Crystal; Functional; B-C internuclear distance to the outgoing ligand in the undissociated reactant [Å]; Total WMBO to the leaving ligand; Reciprocal of the compliance constant of the bond that breaks [N/m]; Bader fragment charge of the leaving ligand before dissociation [e]; Electronic bond dissociation energy without fragment relaxation [kJ mol⁻¹]
gas-phase reaction BMe2 → BMe + Me; PBE0-D3(BJ); 1.544; 1.09; 382; -0.69; 398